DFT results

| Formula | Space group | Case | Theory | Work function Φ [eV] |
|---|---|---|---|---|
| PaSn4 | I4/m | (121) surface | r2SCAN | 3.9 |
| Sr3GeN2 | P4/mbm | (201) surface | r2SCAN | 2.0 |